Computed values

PBEsol run on (101)-oriented alpha-cristobalite SiO₂ with 4.9 Q3 Si-OH surface sites per nm², band of the C-H stretch of CH bonded to two O (one mode per cell) at the reacting site after the step O-Ru(C5H5)* + HCOOH → O-Ru(O2CH)* + CpH (earlier: RuCp2 binds at O-H and loses Cp as CpH), A_cell = 1.6 nm² (remark: the product may have lower forms) finished: mean length of the stretching bonds = 1.104 Å